According to PBEsol, a sheet of WMoO6 (+1% biaxial strain in its plane) has a hole mass (harmonic mean over directions) of 1.209 m_e, an energy relative to the unstrained cell of 2.047 meV/atom and a mean in-plane stress, positive in tension of 2.128 N/m. At the PBE+D3 level, Hg2SnF6 (P-31m) shows a hole mass (harmonic mean over directions) of 0.856 m_e. At the PBE+D3(BJ) level, LaLuAl2O6 (I-42m) (at 1.5 GPa) shows a hole mass (harmonic mean over directions) of 1.101 m_e. According to PBE, ordered Hf0.5Zr0.25Ti0.25S2 (P2/m) has a hole mass (harmonic mean over directions) of 0.584 m_e. At the RPBE level, a nanosheet of GeSb2Se2Te2 (-0.75% biaxial strain in its plane) shows a hole mass (harmonic mean over directions) of 0.374 m_e. At the PBEsol level, MgZr2O5 (Cmcm) (+0.75% biaxial strain in the (001) plane) (remark: doubtful) shows a hole mass (harmonic mean over directions) of 1.103 m_e. At the PBE level, ordered LuGa0.5Al0.5O3 (R3) shows a hole mass (harmonic mean over directions) of 1.877 m_e. According to PBE, HfSiO4 (Ima2) (+1% uniaxial strain along [100]) (remark: doubtful) has a hole mass (harmonic mean over directions) of 2.362 m_e.